Mg2LaSnGe, (100) film, about 9 Å thick
functional: HISS
DOS within ~0.2 eV of EF: 0.476 states/eV per atom

hexagonal SnTa₄C₂P [P6̄m2]
functional: r2SCAN+SOC
DOS within ~0.2 eV of EF: 0.371 states/eV per atom

half-Heusler NiTmSb
functional: HISS
DOS within ~0.2 eV of EF: 2.724 states/eV per atom
spin polarization P close to the Fermi level: -97.28 %
maximum site-projected spin moment: 1.803 μ_B

HfZr3CN3 [P4mm], (110) surface, 11.4 Å film
functional: BEEF-vdW
remark: doubtful
DOS within ~0.2 eV of EF: 0.369 states/eV per atom

rhombohedral Sn₂Pd₄MgSr [R3̄m], (112̄0) surface plane, 6.8 Å film
functional: rev-vdW-DF2
remark: doubtful
DOS within ~0.2 eV of EF: 0.473 states/eV per atom

hexagonal Ni₅Pd [P6̄m2], (112̄0) surface plane, 7.6 Å film
functional: PBEsol
DOS within ~0.2 eV of EF: 1.645 states/eV per atom
spin polarization P close to the Fermi level: -78.88 %
maximum site-projected spin moment: 0.840 μ_B

PdTa2Te6 [C2/m]
functional: rev-vdW-DF2
DOS within ~0.2 eV of EF: 0.283 states/eV per atom

tetragonal NiRuScSi₂ [I4̄m2]
functional: r2SCAN
DOS within ~0.2 eV of EF: 0.435 states/eV per atom

CaPtAl2, (11-20) film, about 9 Å thick (on the ordered crystal's own axes), with Ga for the outermost Al
functional: PBEsol
DOS within ~0.2 eV of EF: 0.475 states/eV per atom

InFeTi₂, film with its surfaces parallel to the (110) planes, about 8 Å thick (on the ordered crystal's own axes), with Ga for the outermost In
functional: r2SCAN
DOS within ~0.2 eV of EF: 0.929 states/eV per atom

tetragonal AlRu₃Ta₂ [P4/mmm], (101) surface plane, 5.9 Å film
functional: PBEsol
DOS within ~0.2 eV of EF: 0.788 states/eV per atom

hexagonal NiCo₂Ir [P6̄m2]
functional: HSE06
DOS within ~0.2 eV of EF: 0.304 states/eV per atom
spin polarization P close to the Fermi level: -23.50 %
maximum site-projected spin moment: 2.195 μ_B